Calculated properties

[r2SCAN+rVV10] slab of hexagonal wurtzite Al0.67Sc0.33N(0001) in contact on both sides with the B-terminated surface of short-circuited TiB2(0001) electrodes, 8 cation planes thick, ordered alloy with zigzag chains of the rarer cation, AlB2-type TiB2 strained to fit the film, abrupt single-domain model, planes counted from the interface that the polarization points away from (remark: not checked against measurements; the electrode is strained by up to 6.8%; an electrode reconstructed): density of states at the Fermi level in cation plane 7 = 0.0072 per eV per cation, density of states at the Fermi level in cation plane 8 = 0.024 per eV per cation
[r2SCAN+rVV10] polar tetragonal (P4mm) KNbO3(001) slab between the (001) faces of two short-circuited silver electrodes, 16 cation planes thick, ending in NbO2 below and KO above, fcc Ag strained to fit the film, abrupt single-domain model, polarized toward the top interface, reached by spontaneous reversal from the opposite polarity, planes counted from the interface that the polarization points away from (remark: not checked against measurements): density of states at the Fermi level in cation plane 7 = 0.0051 per eV per cation, density of states at the Fermi level in cation plane 8 = 3.4e-05 per eV per cation, density of states at the Fermi level in cation plane 9 = 8.5e-05 per eV per cation, density of states at the Fermi level in cation plane 10 = 6.5e-07 per eV per cation, density of states at the Fermi level in cation plane 11 = 1.1e-05 per eV per cation, density of states at the Fermi level in cation plane 12 = 2e-07 per eV per cation
[r2SCAN+rVV10] a shorted capacitor of wurtzite AlN (0001) between O-ended RuO2(101) electrodes, 8 cation planes thick, rutile RuO2 strained to fit the film, single domain, planes counted from the interface that the polarization points away from (remark: not checked against measurements; an electrode reconstructed; an interface reacted): density of states at the Fermi level in cation plane 7 = 0.0017 per eV per cation, density of states at the Fermi level in cation plane 8 = 0.014 per eV per cation
[r2SCAN+rVV10] polar tetragonal (P4mm) PbTiO3(001) slab between the (001) faces of two short-circuited platinum electrodes, 17 cation planes thick, ending in TiO2, fcc Pt strained to fit the film, abrupt single-domain model, with Zr in place of all the outermost cations at its top interface, polarized toward the top interface, planes counted from the interface that the polarization points away from (remark: not checked against measurements): density of states at the Fermi level in cation plane 7 = 7.5e-07 per eV per cation, density of states at the Fermi level in cation plane 8 = 3.2e-07 per eV per cation, density of states at the Fermi level in cation plane 9 = 1.5e-07 per eV per cation, density of states at the Fermi level in cation plane 10 = 6.5e-07 per eV per cation, density of states at the Fermi level in cation plane 11 = 2.8e-06 per eV per cation, density of states at the Fermi level in cation plane 12 = 1.1e-05 per eV per cation
[r2SCAN+rVV10] (001)-oriented polar orthorhombic Hf0.5Zr0.5O2 (space group Pca2_1) between short-circuited titanium-terminated TiN(111) electrodes, 10 cation planes thick, ordered alloy, rock-salt TiN strained to fit the film, abrupt single-domain model, polarization counted from cubic fluorite, planes counted from the interface that the polarization points away from (remark: not checked against measurements; the film became distorted at an interface): density of states at the Fermi level in cation plane 7 = 0.0016 per eV per cation, density of states at the Fermi level in cation plane 8 = 0.019 per eV per cation, density of states at the Fermi level in cation plane 9 = 0.066 per eV per cation, density of states at the Fermi level in cation plane 10 = 0.33 per eV per cation
[r2SCAN+rVV10] ferroelectric Pca2_1 Hf0.5Zr0.5O2(001) film sandwiched between Mo(110) electrodes under short-circuit conditions, 8 cation planes thick, ordered alloy, bcc Mo strained to fit the film, abrupt single-domain model, polarization counted from cubic fluorite, with Al in place of all the outermost cations and 1/2 O removed for each outermost cation at its top interface, polarized toward the top interface, planes counted from the interface that the polarization points away from (remark: not checked against measurements): density of states at the Fermi level in cation plane 7 = 0.016 per eV per cation, density of states at the Fermi level in cation plane 8 = 0.032 per eV per cation
[r2SCAN+rVV10] polar tetragonal (P4mm) KNbO3(001) slab between the (001) faces of two short-circuited palladium electrodes, 17 cation planes thick, ending in KO, fcc Pd strained to fit the film, abrupt single-domain model, planes counted from the interface that the polarization points away from (remark: not checked against measurements): density of states at the Fermi level in cation plane 7 = 3.3e-06 per eV per cation, density of states at the Fermi level in cation plane 8 = 4.7e-05 per eV per cation, density of states at the Fermi level in cation plane 9 = 3.3e-07 per eV per cation, density of states at the Fermi level in cation plane 10 = 4.6e-05 per eV per cation, density of states at the Fermi level in cation plane 11 = 6.1e-07 per eV per cation, density of states at the Fermi level in cation plane 12 = 0.00040 per eV per cation
[r2SCAN+rVV10] wurtzite ZnO(0001) film sandwiched between two Pd(111) electrodes under short-circuit boundary conditions, 8 cation planes thick, fcc Pd strained to fit the film, abrupt single-domain model, planes counted from the interface that the polarization points away from (remark: not checked against measurements): density of states at the Fermi level in cation plane 7 = 0.013 per eV per cation, density of states at the Fermi level in cation plane 8 = 0.045 per eV per cation